formula  symmetry  case  method  result
MnRhCoGe  F-43m  +2% uniaxial deformation along [111], cell otherwise fixed  DFT-PBEsol  orbital magnetic moment μ_L of the most magnetic species 0.023 Bohr magnetons; strain energy 5.091 meV/atom; uniaxial stress (+ tensile, − compressive) 6.527 GPa
VPt3  I4/mmm  on the lattice of VAg3  DFT (LDA)  orbital magnetic moment μ_L of the most magnetic species 0.055 Bohr magnetons
bcc iron  -  -  DFT (LDA)  orbital magnetic moment μ_L of the most magnetic species 0.056 Bohr magnetons
AgMnS2  R3m  in the unit cell of AgMnSe2  DFT-PBEsol  orbital magnetic moment μ_L of the most magnetic species 0.002 Bohr magnetons